DFT results

DFT (r2SCAN) run on Cu2RhSe4(001) surface in P2/m, 5.7 Å film finished: density of states within about 0.2 eV of the Fermi level = 0.586 states/eV per atom
hybrid DFT (HSE06) run on BaCuSn(010) surface in C2/m, 4.4 Å film finished: density of states within about 0.2 eV of the Fermi level = 0.449 states/eV per atom
DFT (PBEsol) run on SrPdAuAs2(100) surface in P4/nmm, 8.9 Å film finished: density of states within about 0.2 eV of the Fermi level = 0.406 states/eV per atom
DFT (LDA) run on YRuRhSn(110) surface in F-43m, 9.2 Å film finished: density of states within about 0.2 eV of the Fermi level = 0.621 states/eV per atom
HSE12s run on Fe5Sn in C2/m finished: density of states within about 0.2 eV of the Fermi level = 0.337 states/eV per atom, spin polarisation near the Fermi level = -45.02 %, largest spin moment on one atom = 3.242 μB
HISS run on PdNiAu6(100) surface in I4/mmm, 10.1 Å film (remark: doubtful) finished: density of states within about 0.2 eV of the Fermi level = 0.198 states/eV per atom
DFT (PBEsol) run on ZrRuPdGa in I-4m2, (100) surface, 4.2 Å film finished: density of states within about 0.2 eV of the Fermi level = 0.646 states/eV per atom
r2SCAN+SOC run on RaCd2Sb2 in P-3m1 finished: density of states within about 0.2 eV of the Fermi level = 0.020 states/eV per atom
DFT (PBEsol) run on MgNi5 in Cmmm finished: density of states within about 0.2 eV of the Fermi level = 1.286 states/eV per atom, spin polarisation near the Fermi level = -62.15 %, shear modulus (Hill average) = 83.50 GPa, Young's modulus (Hill average) = 215.8 GPa, largest spin moment on one atom = 0.444 μB, Poisson's ratio (Hill average) = 0.292
r2SCAN-L run on Ru2RhAl3(110) surface in P4/mmm, 8.4 Å film finished: density of states within about 0.2 eV of the Fermi level = 0.718 states/eV per atom
DFT (r2SCAN) run on PdNiIn3(11-20) surface in P-3m1, 8.9 Å film finished: density of states within about 0.2 eV of the Fermi level = 0.406 states/eV per atom
HISS run on Mn2Ge(10-10) surface in P6_3/mmc, 14.2 Å film finished: density of states within about 0.2 eV of the Fermi level = 0.263 states/eV per atom, spin polarisation near the Fermi level = -26.91 %, largest spin moment on one atom = 4.241 μB
WC run on Ir2In3(0001) surface in P-3m1, 16.5 Å film finished: density of states within about 0.2 eV of the Fermi level = 0.540 states/eV per atom
DFT (r2SCAN) run on Ti2Nb2C3(001) surface in C2/m, 15.8 Å film finished: density of states within about 0.2 eV of the Fermi level = 0.522 states/eV per atom
DFT (PBEsol) run on MnMoP2 in P63/mmc, (11-20) surface, 4.8 Å film finished: density of states within about 0.2 eV of the Fermi level = 0.644 states/eV per atom, spin polarisation near the Fermi level = -19.13 %, largest spin moment on one atom = 2.431 μB
OFR2 run on Pd8Au3, (100) film, about 8 Å thick ({510} on the underlying cubic axes) finished: density of states within about 0.2 eV of the Fermi level = 1.501 states/eV per atom
rev-vdW-DF2 run on Zr2MoGe2(100) surface in P4/mbm, 6.8 Å film finished: density of states within about 0.2 eV of the Fermi level = 1.032 states/eV per atom
DFT (PBEsol) run on V2WFe(110) surface in Fm-3m, 8.3 Å film (remark: doubtful) finished: density of states within about 0.2 eV of the Fermi level = 0.924 states/eV per atom
r2SCAN+SOC run on BaCaZn in P4/nmm finished: density of states within about 0.2 eV of the Fermi level = 0.913 states/eV per atom
HISS run on CrMnSe4 in P2/m, two-dimensional (2D) nanosheet, 1 layer finished: density of states within about 0.2 eV of the Fermi level = 0.202 states/eV per atom, spin polarisation near the Fermi level = 44.05 %, largest spin moment on one atom = 3.766 μB
DFT (PBEsol) run on Y6C2N(010) surface in C2/m, 3.5 Å film finished: density of states within about 0.2 eV of the Fermi level = 1.002 states/eV per atom
DFT (LDA) run on TlFeBr3(001) surface in Pnma, 15.1 Å film finished: density of states within about 0.2 eV of the Fermi level = 1.389 states/eV per atom, spin polarisation near the Fermi level = -100 %, largest spin moment on one atom = 3.329 μB
AM05 run on Cu3Al5(100) surface in C2/m, 4.6 Å film (remark: doubtful) finished: density of states within about 0.2 eV of the Fermi level = 0.325 states/eV per atom
DFT (PBEsol) run on ScPd6Ga2 in C2/m finished: density of states within about 0.2 eV of the Fermi level = 0.424 states/eV per atom, shear modulus (Hill average) = 30.96 GPa, Young's modulus (Hill average) = 87.41 GPa, Poisson's ratio (Hill average) = 0.412, longitudinal speed of sound in a polycrystal = 4.516 km/s, transverse speed of sound in a polycrystal = 1.748 km/s
WC run on Mn3Rh(111) surface in Pm-3m, 4.1 Å film finished: density of states within about 0.2 eV of the Fermi level = 1.453 states/eV per atom
hybrid DFT (HSE06) run on CoPt5Ni4(110) surface in P4/mmm, 7.6 Å film finished: density of states within about 0.2 eV of the Fermi level = 0.360 states/eV per atom, spin polarisation near the Fermi level = -18.33 %, largest spin moment on one atom = 2.509 μB
DFT (LDA) run on Mo4BSi(101) surface in P4/mcc, 7.4 Å film finished: density of states within about 0.2 eV of the Fermi level = 0.658 states/eV per atom
DFT (PBEsol) run on CoPt2Ni in I4/mmm, (100) surface, 7.5 Å film finished: density of states within about 0.2 eV of the Fermi level = 1.470 states/eV per atom, spin polarisation near the Fermi level = -56.63 %, largest spin moment on one atom = 2.039 μB
DFT (PBEsol) run on Zr5FePt2(100) surface in Pbam, 10.7 Å film finished: density of states within about 0.2 eV of the Fermi level = 0.880 states/eV per atom
hybrid DFT (HSE06) run on YAu4Sn(101) surface in P4/mmm, 13.5 Å film finished: density of states within about 0.2 eV of the Fermi level = 0.320 states/eV per atom
LDA (VWN) run on ScAu2Si(001) surface in Cmcm, 13.9 Å film finished: density of states within about 0.2 eV of the Fermi level = 0.493 states/eV per atom
HISS run on Ba3Al4(010) surface in Immm, 12.7 Å film finished: density of states within about 0.2 eV of the Fermi level = 0.670 states/eV per atom